First-principles data

Calculations on a (111)-oriented Be3Mn surface (Pm-3m) (9.3 Å slab) with r²SCAN yield a density of states N(E) averaged over approximately EF ± 0.2 eV of 0.423 states/eV per atom, a DOS spin polarization near EF of -20.12 % and a largest local magnetic moment (spin contribution) of 2.095 μB.
Calculations on the (110) surface of MoNi (P4/mmm) (7.4 Å film) with GGA-PBE yield a density of states N(E) averaged over approximately EF ± 0.2 eV of 1.065 states/eV per atom.